Simulation summary

* bare WC(0001), ending in W versus amorphous SiO2 with 4.1 OH per nm², initial uptake of (cyclopentadienyl)tris(dimethylamido)hafnium with no inhibitor, p_precursor = 10 Pa: transition-state theory on r2SCAN+rVV10 (no better than guessing on published processes) (remark: this method missed its lab check on sticking probabilities; first steps on ideal surfaces, not a film's selectivity; one patch of a glass that a learned potential made; the slab has a lower form; this approach missed its lab check on selectivity; uptake on WC(0001) may be too high) decades of uptake selectivity, WC(0001) over SiO2, at 150 °C 0.0, decades of uptake selectivity, WC(0001) over SiO2, at 250 °C 0.0, decades of uptake selectivity, WC(0001) over SiO2, at 350 °C 0.0